## NaYSiO₄ in Pnma, at 300 K
DFT (r2SCAN) results
frequency below which heat is carried in 100 nm grains (50%): 89 cm-1
frequency below which heat is carried in 100 nm grains (90%): 215 cm-1

## La3BiS6 in R-3, at 300 K
r2SCAN+rVV10 results
frequency below which heat is carried in 100 nm grains (50%): 39 cm-1
frequency below which heat is carried in 100 nm grains (90%): 108 cm-1

## BaGd₂Te₄ in Pnma, at 300 K
r2SCAN+rVV10 results
frequency below which heat is carried in 100 nm grains (50%): 38 cm-1
frequency below which heat is carried in 100 nm grains (90%): 90 cm-1

## Ba₃Ho₂Cu₂PtO₁₀ in C2/m, at 300 K
DFT (r2SCAN) results
frequency below which heat is carried in 100 nm grains (50%): 62 cm-1
frequency below which heat is carried in 100 nm grains (90%): 253 cm-1